DFT results

With HSE03, we obtain for the Zn_{Co} defect in thortveitite-type cobalt pyrophosphate (1 in 6) a theoretical widest gap near the Fermi level of 4.448 eV, a theoretical gap between filled and empty levels of 4.448 eV, a net spin moment of the cell of 15 μB and a largest spin moment on one atom of 2.723 μB.
Calculations on Hf substituting for Ti in TiRhAs (space group Pnma) (1 in 8) with HSE06 (remark: doubtful: it includes the strain energy of another functional's geometry) yield a substitution energy of -0.28 eV.
Calculations on the Ru_{Fe} defect (site 1 of 2) in Fe2Co3 intermetallic (space group P-6m2, no. 187) (25% Ru) with PBEsol (remark: doubtful) yield a lattice constant a of 2.496 Å, a lattice constant c of 19.70 Å, a mean distance from the doped site to its 12 nearest neighbours of 2.504 Å and a change in volume per atom of 4.428 %.
With LDA, we obtain for the Sr_{Ca} defect in BaCaAu2 intermetallic (space group P4/mmm, no. 123) (1 in 8) (remark: doubtful: it includes the strain energy of another functional's geometry) a substitution energy of 0.17 eV.
With PBEsol, we obtain for the Ir_{Cu} defect in 2H-ScCuO2 (space group P63/mmc, no. 194) (1 in 8) a substitution energy of 3.13 eV.
Calculations on Cd2 Hg1 S2 Se1 (space group Cmc21, no. 36) with HSE06 yield a lattice constant a of 12.70 Å, a lattice constant b of 7.330 Å, a lattice constant c of 6.902 Å, a density of 5.878 g/cm³, a mean distance to the nearest neighbour of 2.571 Å and a shortest distance between two atoms of 2.550 Å.
With PET-OMAD-S (machine-learned potential), we obtain for YScRhPt intermetallic (space group P4mm, no. 99) a volume of 18.3 Å³/atom.
With r²SCAN+rVV10, we obtain for the Co_{In} defect (3-fold site) in indium selenide In3Se4 (space group R-3m, no. 166) (1 in 12) (remark: doubtful) a substitution energy of 1.08 eV.
With HISS, we obtain for the (010) facet of barium vanadium tin fluoride BaVSn2F8 (space group P-1, no. 2) (5.5 Å film) a largest spin moment on one atom of 2.316 μB.
With LDA, we obtain for Ti2Pd3In intermetallic (space group P-3m1, no. 164) a density of states within about 0.4 eV of the Fermi level of 0.985 states/eV per atom.
Calculations on the copper zirconium tin sulfide Cu4ZrSnS6 (space group Cm, no. 8) with r2SCAN (remark: doubtful: the cell and its end members may not have kept one structure) yield an energy of mixing from Cu2SnS3 and Cu2ZrS3 in the Imm2 structure of 44.98 meV/atom.
Calculations on the Ag_{Au}^× defect (site 4 of 4) in PdAu7Ag4 intermetallic (space group P-1, no. 2) (24-atom cell) with r²SCAN+D3(BJ)-ATM yield a density of states within about 0.4 eV of the Fermi level of 0.259 states/eV per atom.